{"formula": "amorphous SiO₂ with 4.1 OH/nm²", "case": "reaction CF3C2H4SH → C3H4F3S* + H* (by S-H scission, opening one of the surface's Si-O bonds), 1.45 nm² supercell, gas pressure 10 Pa", "xc": "transition-state theory on HSE06-D3(BJ)//r²SCAN+rVV10", "remark": "r2SCAN+rVV10 missed its lab check on sticking probabilities; a lower path may exist; one patch of a glass that a learned potential made; the slab has a lower form; with estimated vibrations", "log10 of the rate constant of the reaction from the adsorbed state in s⁻¹ (250 °C)": -2.0}